DFT results

Calculations on AuMnTi2 (space group P4/mmm) with r²SCAN + spin-orbit coupling yield a magnetocrystalline anisotropy K of 2.50 MJ/m³ and a magnetic anisotropy energy (MAE) of 1.0 meV per magnetic atom. With r²SCAN + spin-orbit coupling, we obtain for IrFe2W (space group P4/mmm) a magnetocrystalline anisotropy K of -14.6 MJ/m³ and a magnetic anisotropy energy (MAE) of -2.4 meV per magnetic atom. With r²SCAN + spin-orbit coupling, we obtain for CuCoLaGe2 (space group I-4m2) a magnetocrystalline anisotropy K of -0.0030 MJ/m³ and a magnetic anisotropy energy (MAE) of -0.0017 meV per magnetic atom. With r²SCAN + spin-orbit coupling, we obtain for VSc3O (space group P4/mmm) a magnetocrystalline anisotropy K of -0.18 MJ/m³ and a magnetic anisotropy energy (MAE) of -0.10 meV per magnetic atom. With r²SCAN + spin-orbit coupling, we obtain for GaMnCr (space group I4mm) a magnetocrystalline anisotropy K of 0.046 MJ/m³ and a magnetic anisotropy energy (MAE) of 0.0061 meV per magnetic atom. With r²SCAN + spin-orbit coupling, we obtain for Cr2MnTe6 (space group C2/m) a magnetocrystalline anisotropy K of 0.0088 MJ/m³ and a magnetic anisotropy energy (MAE) of 0.0043 meV per magnetic atom. Calculations on Au2Pd5Mn (space group I4/mmm) with r²SCAN + spin-orbit coupling yield a magnetocrystalline anisotropy K of 0.14 MJ/m³ and a magnetic anisotropy energy (MAE) of 0.11 meV per magnetic atom. With r²SCAN + spin-orbit coupling, we obtain for BaCoO2Br (space group Cmcm) a magnetocrystalline anisotropy K of 0.031 MJ/m³ and a magnetic anisotropy energy (MAE) of 0.022 meV per magnetic atom. With r²SCAN + spin-orbit coupling, we obtain for AuMn5Ti6 (space group Immm) a magnetocrystalline anisotropy K of 0.24 MJ/m³, a magnetic anisotropy energy (MAE) of 0.054 meV per magnetic atom, a magnetocrystalline anisotropy field μ₀H_A of 1.4 T, a magnetic hardness parameter κ of 1.32 and an upper bound on (BH)_max of 35 kJ/m³. With r²SCAN + spin-orbit coupling, we obtain for Cr2CoNi9 (space group P4/mmm) a magnetocrystalline anisotropy K of -0.25 MJ/m³ and a magnetic anisotropy energy (MAE) of -0.025 meV per magnetic atom. With r²SCAN + spin-orbit coupling, we obtain for PdCoYSi2 (space group I-4m2) a magnetocrystalline anisotropy K of 0.22 MJ/m³ and a magnetic anisotropy energy (MAE) of 0.11 meV per magnetic atom. Calculations on Co10HfLa (space group Pmmm) with r²SCAN + spin-orbit coupling yield a magnetocrystalline anisotropy K of 1.82 MJ/m³, a magnetic anisotropy energy (MAE) of 0.19 meV per magnetic atom, a magnetocrystalline anisotropy field μ₀H_A of 4.3 T, a magnetic hardness parameter κ of 1.43 and an upper bound on (BH)_max of 222 kJ/m³.